Computed values

Q: What does HSE06 on r2SCAN+rVV10 geometries give for 4-layer GaS with AbbA BccB CaaC BccB stacking (stacking notation starts at the bottom, capitals mark anions) (remark: not checked against measurements)?
A: The valence band maximum relative to the vacuum above (at Γ) is -6.268 eV, the share of the valence band maximum on layer 1 from the bottom is 13 %, the share of the valence band maximum on layer 2 from the bottom is 37 %, the share of the valence band maximum on layer 3 from the bottom is 37 %, the share of the valence band maximum on layer 4 from the bottom is 13 % and the conduction band minimum relative to the vacuum above (at M) is -3.707 eV.